{"compound": "chalcopyrite ZnGeP₂", "space_group": "No. 122", "experimental value": "static permittivity 11.48 (chalcopyrite)", "method": "DFT (PBEsol)", "remark": "doubtful", "static dielectric constant": 13.8}
{"compound": "cubic BAs", "space_group": "No. 216", "method": "DFT (PBE)", "static dielectric constant": 9.9}